Formula & Symmetry & Case & Functional & Remark & Result \\
\hline
cubic perovskite thallium manganese chloride & - & - & r2SCAN+U+rVV10 shifted to the HSE06 gap & - & photon energy hν at the 10 per micron onset of direct absorption 5.65 eV; direct absorption coefficient at 589 nm 0.00 per μm; photovoltaic efficiency limit of a 0.5 μm film from direct optical transitions 0.0 % \\
Na2CrH2F8 & No. 12 & - & r2SCAN+U & - & ratio of bulk to shear moduli (K/G) 1.72; longitudinal sound velocity 4.69 km s⁻¹; transverse speed of sound 2.68 km s⁻¹; mean sound velocity v_m 2.98 km s⁻¹; Debye temperature 401 K; κ_min 1.1 W/mK \\
La2FeCoSi2 & No. 115 & - & r2SCAN & - & V_zz at the Co nucleus -4.84 ×10²¹ V/m²; asymmetry parameter of the electric field gradient at Co 0.00; magnitude of C_Q(Co) 49.1 MHz; highest-frequency Co NQR line 10.5 MHz; V_zz at the Si nucleus -0.95 ×10²¹ V/m²; asymmetry parameter of the electric field gradient at Si 0.92 \\
Pu(HSO4)2(SO4) & P-1 & - & r2SCAN+U & - & S 3p orbital occupancy per atom 1.2; DOS-weighted average of E − E_VBM over occupied S 3p states -6.42 eV; O 2p orbital occupancy per atom 4.8; DOS-weighted average of E − E_VBM over occupied O 2p states -3.12 eV \\
V5Mo2Al2 & P-1 & - & r2SCAN & - & magnetic moment 0.00 Bohr magnetons per atom \\
Au5Zn5Al2 & No. 166 & - & r2SCAN & - & average Bader volume per Au atom 23.6 Å^3; average Bader volume per Zn atom 13.0 Å^3; average Bader volume per Al atom 7.2 Å^3 \\
CaRh4As12 & No. 204 & - & r2SCAN & - & Im ε_inter at ħω = 3 eV 26; Im ε_inter at ħω = 5 eV 12 \\
Sr6CuRu2O12 & C2/m & - & r2SCAN shifted to the HSE06 gap & - & n(0) 2.27; ion-clamped dielectric constant 5.13; refractive index n (λ = 589 nm) 2.42; long-wavelength birefringence 0.148; birefringence at 589 nm 0.233; photon energy hν at the 1 per micron onset of direct absorption 2.59 eV \\
VRhSb & No. 216 & - & r2SCAN & - & CIE L* 74; color coordinate a* -6; colour coordinate b* 2; CIELAB chroma C* 6 \\
LiTaMo2O6 & No. 146 & - & r2SCAN+U & - & m_e* 5.80 mₑ \\
rubidium cyanate (RbOCN) & No. 46 & - & r2SCAN & - & nearest-neighbour C–N distance 1.19 Å; nearest-neighbour C–O distance 1.22 Å; nearest-neighbour Rb–O distance 3.05 Å \\
Zr3Sn & No. 59 & - & r2SCAN & - & Im ε_inter at ħω = 3 eV 15; Im ε_inter at ħω = 5 eV 9.2 \\
BaPdCu2Ga4 & No. 166 & - & r2SCAN & - & formation energy from the elements -0.35 eV atom⁻¹ \\
dicopper antimonide (Cu2Sb) & No. 12 & - & r2SCAN+rVV10 & - & V_zz at the Sb nucleus -5.63 ×10²¹ V/m²; asymmetry parameter of the electric field gradient at Sb 0.77; magnitude of C_Q(Sb) 73.9 MHz; highest-frequency Sb NQR line 20.3 MHz \\
MgNiBi & No. 129 & - & r2SCAN & - & 3d-projected local density of states at the Fermi level per eV per nickel atom 0.69; 6s-projected local density of states at the Fermi level per eV per bismuth atom 0.019; 6p-projected local density of states at the Fermi level per eV per bismuth atom 0.52 \\
LiNb7O12 & No. 14 & - & r2SCAN & - & average Bader volume per Li atom 3.6 Å^3; average Bader volume per Nb atom 11.3 Å^3; average Bader volume per O atom 13.8 Å^3 \\
NaLiZnS2 & P3m1 & - & r2SCAN & - & average Bader volume per Na atom 9.2 Å^3; average Bader volume per Li atom 3.3 Å^3; average Bader volume per Zn atom 13.8 Å^3; average Bader volume per S atom 32.4 Å^3 \\
Cu8Zn2Ge & No. 12 & - & r2SCAN & metallic, and in good metals electrons carry most of the heat & ratio of bulk to shear moduli (K/G) 3.16; longitudinal sound velocity 4.84 km s⁻¹; transverse speed of sound 2.28 km s⁻¹; mean sound velocity v_m 2.57 km s⁻¹; Debye temperature 333 K; κ_min 0.99 W/mK \\
MnPt5Bi & No. 123 & - & r2SCAN & - & average net Bader charge per Mn atom 1.15 e; average net Bader charge per Pt atom -0.39 e; average net Bader charge per Bi atom 0.79 e \\
Y4Ir4Ga & No. 12 & 193Ir Mössbauer parameters & r2SCAN & - & average Mössbauer isomer shift (IS) referenced to iridium metal 1.61 mm/s \\
ZrCrNi4 & F-43m & - & r2SCAN & - & 4d-projected local density of states at the Fermi level per eV per zirconium atom 0.46; 3d-projected local density of states at the Fermi level per eV per chromium atom 0.62; 3d-projected local density of states at the Fermi level per eV per nickel atom 0.60 \\
K2Mg3Cl8 & No. 12 & - & r2SCAN+rVV10 & - & conduction-band effective mass along b 0.42 mₑ; conduction-band effective mass along the bc-plane normal 0.43 mₑ; electron m* (∥ c) 0.47 mₑ \\
Cu2HfSi & No. 63 & - & r2SCAN & - & plasma frequency 3.56 eV; square root of the mean-square Fermi velocity 4.76 ×10⁵ m/s; λ × ρ_0 19.9 ×10⁻¹⁶ Ω m²; minimum plasma energy ħω_p 3.13 eV; maximum plasma frequency 4.06 eV; ρ_0λ along the best axis 16.0 ×10⁻¹⁶ Ω m² \\
Mg5In2Si2 & No. 64 & - & r2SCAN & - & calculated E_g 0.00 eV \\